{"compound": "Al2Rh4FeMg", "space_group": "P4/mmm, #123", "method": "MACE-MPA-0 (machine-learned potential)", "elastic constant C44 [GPa]": 103.6, "isotropic Poisson ratio (VRH)": 0.284, "longitudinal acoustic velocity (polycrystalline average) [km s⁻¹]": 6.188, "transverse wave speed c_T in a polycrystalline solid [km s⁻¹]": 3.398, "Debye temperature derived from elastic moduli [K]": 468.9}
{"compound": "SnCo2Ni5", "space_group": "I4/mmm, #139", "method": "SevenNet-0 (machine-learned potential)", "elastic constant C44 [GPa]": 70.20, "isotropic Poisson ratio (VRH)": 0.371, "longitudinal acoustic velocity (polycrystalline average) [km s⁻¹]": 5.236, "transverse wave speed c_T in a polycrystalline solid [km s⁻¹]": 2.371, "Debye temperature derived from elastic moduli [K]": 348.0}
{"compound": "RhRuSc4", "space_group": "I422, #97", "system": "at a pressure of 4 GPa", "method": "PET-OMat-S (machine-learned potential)", "elastic constant C44 [GPa]": 12.71, "isotropic Poisson ratio (VRH)": 0.390, "longitudinal acoustic velocity (polycrystalline average) [km s⁻¹]": 4.999, "transverse wave speed c_T in a polycrystalline solid [km s⁻¹]": 2.123, "Debye temperature derived from elastic moduli [K]": 266.3}
{"compound": "Sb2SSe2", "space_group": "P-3m1", "method": "rev-vdW-DF2", "elastic constant C44 [GPa]": 9.47, "isotropic Poisson ratio (VRH)": 0.294}
{"compound": "Ga3Zn4CuY2", "space_group": "P-4m2, #115", "method": "PET-OMat-S (machine-learned potential)", "elastic constant C44 [GPa]": 37.96, "isotropic Poisson ratio (VRH)": 0.323, "longitudinal acoustic velocity (polycrystalline average) [km s⁻¹]": 4.300, "transverse wave speed c_T in a polycrystalline solid [km s⁻¹]": 2.198, "Debye temperature derived from elastic moduli [K]": 279.3}
{"compound": "ordered MgMnS1.5Se0.5", "space_group": "R-3m, #166", "method": "PET-OMat-S (machine-learned potential)", "remark": "not the ground state", "elastic constant C44 [GPa]": 37.88, "isotropic Poisson ratio (VRH)": 0.250, "longitudinal acoustic velocity (polycrystalline average) [km s⁻¹]": 5.644, "transverse wave speed c_T in a polycrystalline solid [km s⁻¹]": 3.260, "Debye temperature derived from elastic moduli [K]": 407.9}
{"compound": "Zn3Pd2Y", "space_group": "P6/mmm, #191", "method": "PET-OMAD-S (machine-learned potential)", "elastic constant C44 [GPa]": 49.49, "isotropic Poisson ratio (VRH)": 0.313, "longitudinal acoustic velocity (polycrystalline average) [km s⁻¹]": 4.674, "transverse wave speed c_T in a polycrystalline solid [km s⁻¹]": 2.439, "Debye temperature derived from elastic moduli [K]": 319.1}
{"compound": "Ni3O", "space_group": "P6322, #182", "system": "cell parameters taken from Ni3N", "method": "DFT (PBEsol)", "elastic constant C44 [GPa]": 50.89, "largest on-site spin moment [μ_B]": 0.207}
{"compound": "LiSe", "space_group": "P63/mmc", "method": "DFT (PBEsol)", "elastic constant C44 [GPa]": 10.40, "isotropic Poisson ratio (VRH)": 0.395}
{"compound": "CuCo3Mo3", "space_group": "R3m, #160", "method": "SevenNet-0 (machine-learned potential)", "elastic constant C44 [GPa]": 26.42, "isotropic Poisson ratio (VRH)": 0.435, "longitudinal acoustic velocity (polycrystalline average) [km s⁻¹]": 4.662, "transverse wave speed c_T in a polycrystalline solid [km s⁻¹]": 1.585, "Debye temperature derived from elastic moduli [K]": 225.8}
{"compound": "GaTlF6", "space_group": "R-3, #148", "method": "SevenNet-0 (machine-learned potential)", "elastic constant C44 [GPa]": 34.20, "isotropic Poisson ratio (VRH)": 0.170, "longitudinal acoustic velocity (polycrystalline average) [km s⁻¹]": 3.140, "transverse wave speed c_T in a polycrystalline solid [km s⁻¹]": 1.981, "Debye temperature derived from elastic moduli [K]": 264.8}
{"compound": "W5Mn3", "space_group": "P4/mmm", "method": "PET-OMat-S (machine-learned potential)", "elastic constant C44 [GPa]": 75.83, "isotropic Poisson ratio (VRH)": 0.367, "longitudinal acoustic velocity (polycrystalline average) [km s⁻¹]": 4.276, "transverse wave speed c_T in a polycrystalline solid [km s⁻¹]": 1.962, "Debye temperature derived from elastic moduli [K]": 270.9}
{"compound": "Pt2Sc3Mg", "space_group": "P4/mmm, #123", "method": "SevenNet-0 (machine-learned potential)", "remark": "doubtful: it relaxed to a cell whose proportions differ from the given one's by over 8%", "elastic constant C44 [GPa]": 24.01, "isotropic Poisson ratio (VRH)": 0.394, "longitudinal acoustic velocity (polycrystalline average) [km s⁻¹]": 3.542, "transverse wave speed c_T in a polycrystalline solid [km s⁻¹]": 1.483, "Debye temperature derived from elastic moduli [K]": 183.9}
{"compound": "PtFeHfSi2", "space_group": "I-4m2, #119", "method": "PET-OMat-S (machine-learned potential)", "elastic constant C44 [GPa]": 82.16, "isotropic Poisson ratio (VRH)": 0.306, "longitudinal acoustic velocity (polycrystalline average) [km s⁻¹]": 5.207, "transverse wave speed c_T in a polycrystalline solid [km s⁻¹]": 2.752, "Debye temperature derived from elastic moduli [K]": 373.7}
{"compound": "Sc5SeO4", "space_group": "R-3m, #166", "method": "MACE-MPA-0 (machine-learned potential)", "elastic constant C44 [GPa]": 87.98, "isotropic Poisson ratio (VRH)": 0.273, "longitudinal acoustic velocity (polycrystalline average) [km s⁻¹]": 7.797, "transverse wave speed c_T in a polycrystalline solid [km s⁻¹]": 4.356, "Debye temperature derived from elastic moduli [K]": 616.5}
{"compound": "PdTa5", "space_group": "P4/mmm, #123", "method": "EAM (force field)", "elastic constant C44 [GPa]": 82.81, "isotropic Poisson ratio (VRH)": 0.353, "longitudinal acoustic velocity (polycrystalline average) [km s⁻¹]": 4.165, "transverse wave speed c_T in a polycrystalline solid [km s⁻¹]": 1.984, "Debye temperature derived from elastic moduli [K]": 254.0}
{"compound": "Cu4Ni5Ir", "space_group": "P4/mmm, #123", "method": "PET-OMat-S (machine-learned potential)", "elastic constant C44 [GPa]": 121.6, "isotropic Poisson ratio (VRH)": 0.319, "longitudinal acoustic velocity (polycrystalline average) [km s⁻¹]": 5.253, "transverse wave speed c_T in a polycrystalline solid [km s⁻¹]": 2.711, "Debye temperature derived from elastic moduli [K]": 399.4}
{"compound": "Ru4MoHf5", "space_group": "P4/mmm, #123", "method": "SevenNet-l3i5 (machine-learned potential)", "elastic constant C44 [GPa]": 28.39, "isotropic Poisson ratio (VRH)": 0.412, "longitudinal acoustic velocity (polycrystalline average) [km s⁻¹]": 4.266, "transverse wave speed c_T in a polycrystalline solid [km s⁻¹]": 1.654, "Debye temperature derived from elastic moduli [K]": 215.5}
{"compound": "HfWO4", "space_group": "I-4m2", "method": "SevenNet-0 (machine-learned potential)", "remark": "doubtful: it relaxed to a cell whose proportions differ from the given one's by over 8%", "elastic constant C44 [GPa]": 15.91, "isotropic Poisson ratio (VRH)": 0.403, "longitudinal acoustic velocity (polycrystalline average) [km s⁻¹]": 4.376, "transverse wave speed c_T in a polycrystalline solid [km s⁻¹]": 1.767, "Debye temperature derived from elastic moduli [K]": 246.6}
{"compound": "InSr", "space_group": "R-3m, #166", "system": "relaxed from the CuPt structure type", "method": "r2SCAN meta-GGA", "elastic constant C44 [GPa]": 21.68, "total energy with respect to the R-3m structure [meV atom⁻¹]": 155.3}
{"compound": "ZrVCu2Pb4", "space_group": "P4mm", "method": "DFT (PBEsol)", "elastic constant C44 [GPa]": -6.04, "largest on-site spin moment [μ_B]": 2.466}
{"compound": "CdBa2B2O6", "space_group": "R-3m, #166", "method": "vdW-DF-cx", "elastic constant C44 [GPa]": -2.95}
{"compound": "Cu2NiFe", "space_group": "P4mm, #99", "method": "PET-OMat-S (machine-learned potential)", "elastic constant C44 [GPa]": 94.65, "isotropic Poisson ratio (VRH)": 0.319, "longitudinal acoustic velocity (polycrystalline average) [km s⁻¹]": 5.176, "transverse wave speed c_T in a polycrystalline solid [km s⁻¹]": 2.670, "Debye temperature derived from elastic moduli [K]": 394.3}
{"compound": "Au6NiPd", "space_group": "I4/mmm, #139", "method": "EAM (force field)", "elastic constant C44 [GPa]": 51.29, "isotropic Poisson ratio (VRH)": 0.406, "longitudinal acoustic velocity (polycrystalline average) [km s⁻¹]": 3.498, "transverse wave speed c_T in a polycrystalline solid [km s⁻¹]": 1.391, "Debye temperature derived from elastic moduli [K]": 186.1}